Calculated properties

According to HSE06, CaZnAgGa (F-43m) (on the lattice of CaMgAgGa) has a calculated bandgap of 0.00 eV.